First-principles data

- Ge2Te3 (P-31m): optB86b-vdW theoretical density 5.97 g/cm^3, energy relative to competing phases 48 meV atom⁻¹, N(E$_F$) 0.43 per eV per atom
- orthorhombic potassium aluminate: r²SCAN+rVV10 E$_{form}$ -2.85 eV atom⁻¹; vs experiment: formation enthalpy -1141 kJ/mol (298 K)
- TlAgO$_2$ (P6$_3$/mmc): r²SCAN+rVV10 K$_0$ 110 GPa
- LuYInSbO$_7$ (Imma): HSE06 calculated smallest direct gap 3.91 eV
- BaAlSi (P4/nmm), spin-unpolarized: rev-vdW-DF2 V/N 25.9 Å³/atom
- Ba$_4$CaSb$_3$O$_{12}$ (Im$\bar{3}$m): r2SCAN E$_{form}$ -2.46 eV atom⁻¹
- Li$_2$In$_3$Ge$_3$(105) surface (I$\bar{4}$m2): PBEsol surface energy γ 0.65 J m⁻²
- Li2VO2F (P-3m1), temperature: 300: HSE06 (remark: without scattering by spins) κ$_L$ along the highest-κ$_L$ direction (BTE, HSE06, 300 K) 8.13 W/m·K, average lattice thermal conductivity without isotope scattering at 300 K from the Boltzmann transport equation using HSE06 6.34 W/m·K, a-axis lattice thermal conductivity at 300 K (BTE, HSE06) 7.77 W/m·K, HSE06 phonon thermal conductivity in the b direction at 300 K from Boltzmann transport theory 8.13 W/m·K, κ$_L$ along c at 300 K (HSE06, phonon BTE) 3.07 W/m·K